ordered WS1.5Se0.5 (#11)
functional: DFT (LDA)
remark: doubtful: it includes the strain energy of another functional's geometry
formation energy: -0.91 eV/atom

LiSrZrNbO6 (#216)
functional: DFT (LDA)
formation energy: -3.16 eV/atom

Pb3MgO4 (#123)
functional: DFT (LDA)
formation energy: -1.38 eV/atom

Ba4VRuO8 (#123)
functional: PBE+U
formation energy: -2.71 eV/atom

AgCu3Ni2Sn2 (#38)
functional: DFT-PBE
formation energy: -0.01 eV/atom

Cd3SeTe2 (#186)
functional: DFT-PBE
formation energy: -0.50 eV/atom

ordered Ba0.5Sr0.5HfS3 (#187)
functional: DFT-PBE
formation energy: -1.82 eV/atom

δ-WN (P-6m2)
functional: DFT-PBEsol
formation energy: -0.30 eV/atom
lab value: formation enthalpy -24.5 kJ/mol (δ, WC-type, 298 K)

CsVMo2O8 (P-3m1)
functional: DFT-PBEsol
formation energy: -2.20 eV/atom

Ba2SnTiO6 (#99), initial symmetry P4mm
functional: DFT (LDA)
remark: doubtful: it includes the strain energy of another functional's geometry
formation energy: -3.02 eV/atom

inverse spinel Cd2SnO4 (Imma)
functional: PBE+D3(BJ)
remark: doubtful: it includes the strain energy of another functional's geometry
formation energy: -1.25 eV/atom

ordered PbHf0.5Ti0.5O3 (#123)
functional: DFT-PBE
formation energy: -2.36 eV/atom